Calculated properties

formation of the CO⁺/RuBr₂(CO)₃⁻ ion pair in electron collisions with free RuBr₂(CO)₄ molecules
functional: r2SCAN-D4//ωB97X-D3(BJ)
remark: not checked against measurements
Eth (thermochemical, 0 K): 12.15 eV

gas-phase DEA reaction RuH₂F + e⁻ → RuHF⁻ + H
functional: r2SCAN-D4//ωB97X-D3(BJ)
remark: not checked against measurements; a species has a lower, rearranged form
Eth (thermochemical, 0 K): 0.69 eV

the gas-phase ion-pair formation e⁻ + ZnMe(StBu) → Zn(StBu)⁺ + CH3⁻ + e⁻
functional: PBE0-D3(BJ)//ωB97X-D3(BJ)
remark: not checked against measurements
Eth (thermochemical, 0 K): 10.58 eV

the gas-phase ion-pair formation e⁻ + GeF(NH2)3 → GeF(NH2)2⁺ + NH2⁻ + e⁻
functional: B2GP-PLYP-D3(BJ)//ωB97X-D3(BJ)
remark: not checked against measurements
Eth (thermochemical, 0 K): 10.20 eV